DFT (PBE) run on Tl4PtNiH4 (P4/mmm) finished: electronic density of states near the Fermi level (within about 0.2 eV) = 0.224 states/eV per atom
DFT-LDA run on TiVGeSi3 (C2), -3.6% uniaxial strain along [100] finished: electronic density of states near the Fermi level (within about 0.2 eV) = 0.386 states/eV per atom
DFT (PBE) run on hexagonal SrTaTe₃ (P6₃/mmc, no. 194), fixed BaTaTe₃ cell finished: electronic density of states near the Fermi level (within about 0.2 eV) = 0.444 states/eV per atom
DFT (PBEsol) run on SrPt2BiP (I4mm) finished: electronic density of states near the Fermi level (within about 0.2 eV) = 0.502 states/eV per atom